Calculated properties

ordered Cd0.4Zn0.6S (#5), (100) slab, 8.8 Å film by PBEsol+D3(BJ) -> conduction band minimum below the vacuum level 4.40 eV
CHf2Mg (#166), (11-20) slab, 8.1 Å film by HSE06 -> E_vac − EF 3.38 eV
Mn3Si (R-3m) by r²SCAN -> B0 153 GPa
Pt2Ni (I4/mmm), (001) surface, 16.5 Å film by PBEsol -> E_vac − EF 5.68 eV